{"formula": "Pb2CoSbO6", "sg": "Fm-3m, No. 225", "xc": "rSCAN", "remark": "doubtful: the cells may be in different spin or electronic states, so their differences needn't come from the stated change", "net moment [μB/atom]": 0.40}
{"formula": "CoAgAu5", "sg": "R3m", "case": "spins alternating (11-20) planes", "xc": "r2SCAN", "net moment [μB/atom]": 0.00}
{"formula": "CaMnSb2", "sg": "P4/nmm, No. 129", "case": "+1.5% equibiaxial strain in (001)", "xc": "r2SCAN", "net moment [μB/atom]": 0.00}
{"formula": "Ti3Ir", "sg": "Fm-3m", "xc": "r²SCAN+SOC", "remark": "not the ground state", "net moment [μB/atom]": 0.71}
{"formula": "ordered ReCoPdGa0.5Al0.5", "sg": "P-4m2, No. 115", "xc": "r2SCAN", "net moment [μB/atom]": 0.60}
{"formula": "Fe7Ni", "sg": "Pmmm, No. 47", "xc": "optPBE-vdW", "net moment [μB/atom]": 2.25}
{"formula": "MoFe2Pt", "sg": "I-4m2, No. 119", "xc": "r2SCAN", "remark": "doubtful", "net moment [μB/atom]": 0.97}
{"formula": "Mn5HgS4Se2", "sg": "P3m1, No. 156", "case": "fixed Cd5HgS4Se2 cell", "xc": "r2SCAN", "net moment [μB/atom]": 2.08}